r2SCAN meta-GGA run on Mn2HfWO8 [Cmmm], (010) surface, 10.5 Å film (remark: not the ground state) finished: magnetic moment = 0.67 μ_B/atom
DFT (PBEsol) run on Au4 Hf1 V1 [No. 123] finished: magnetic moment = 0.26 μ_B/atom
r2SCAN meta-GGA run on CuMoO4 [Cmcm], (100) surface, 8.4 Å film (remark: doubtful) finished: magnetic moment = 0.14 μ_B/atom
r2SCAN meta-GGA run on Mo1 Ni5 Pt6, (001) slab, film thickness ca. 11 Å, Miller indices {110} referred to the underlying tetragonal lattice finished: magnetic moment = 0.33 μ_B/atom
DFT-LDA run on (010) Ag1 Cr1 Sr1 Te3 surface [No. 11], t_film = 6.3 Å finished: magnetic moment = 0.50 μ_B/atom
r2SCAN meta-GGA run on Fe6In2Sn3Pb [Imm2] (remark: not the ground state) finished: magnetic moment = 1.15 μ_B/atom
optPBE-vdW run on Al4 Ge3 Mn4 Si1 [No. 107] finished: magnetic moment = 0.54 μ_B/atom
r2SCAN meta-GGA run on (11-20) Cl6 Cs1 In1 Mn1 surface [No. 149], t_film = 6.5 Å finished: magnetic moment = 0.56 μ_B/atom
DFT (PBEsol) run on rhombohedral NdOF [R-3m], (0001) surface, 13.0 Å film finished: magnetic moment = 1.00 μ_B/atom
DFT (PBEsol) run on Cl1 O1 Pu1 [No. 129] finished: magnetic moment = 1.67 μ_B/atom
r2SCAN meta-GGA run on Ni4Al, (001) film, about 7 Å thick, with In for the outermost Al (remark: doubtful: the cells may be in different spin or electronic states, so their differences needn't come from the stated change) finished: magnetic moment = 0.40 μ_B/atom
HSE06 hybrid DFT run on (10-10) Cu4 In1 Mn1 surface [No. 186], t_film = 8.4 Å finished: magnetic moment = 0.72 μ_B/atom
LDA+U run on F6 Ni1 Sn2 [No. 147] finished: magnetic moment = 0.22 μ_B/atom
PBEsol+SOC run on (10-10) Co3 Fe1 Ni8 surface [No. 162], t_film = 3.7 Å finished: magnetic moment = 1.19 μ_B/atom
DFT (PBEsol) run on Cu1 Mn1 Pt12 Ta2 [No. 139] finished: magnetic moment = 0.28 μ_B/atom
r2SCAN meta-GGA run on Mn2Pd6Ag [C2/m], (100) surface, 16.4 Å film (remark: not the ground state) finished: magnetic moment = 1.09 μ_B/atom
HSE06 hybrid DFT run on Ti4CrAlN2 [P-6m2], (11-20) surface, 5.9 Å film (remark: doubtful) finished: magnetic moment = 0.17 μ_B/atom
r2SCAN meta-GGA run on Cs4 Ni1 O4 [No. 12] finished: magnetic moment = 0.22 μ_B/atom
HSE06 hybrid DFT run on Eu1 Mg2 [No. 194] finished: magnetic moment = 2.47 μ_B/atom
r2SCAN meta-GGA run on FeCoNi, (001) film, about 11 Å thick (on the ordered crystal's own axes) finished: magnetic moment = 1.77 μ_B/atom
HSE06 hybrid DFT run on (100) Co1 Ni3 surface [No. 44], t_film = 4.9 Å (remark: doubtful: the run may have ended in a false, metastable or unconverged electronic or spin state) finished: magnetic moment = 1.13 μ_B/atom
PBEsol+SOC run on Mo1 O2, (111) slab, ~8 Å thick, outermost O replaced by Se finished: magnetic moment = 0.21 μ_B/atom
vdW-DF-C09 run on K1 Mn1 Te2 [No. 119] finished: magnetic moment = 1.00 μ_B/atom
vdW-DF2 run on (010) Cd1 F4 Ni1 surface [No. 65], t_film = 10.4 Å finished: magnetic moment = 0.33 μ_B/atom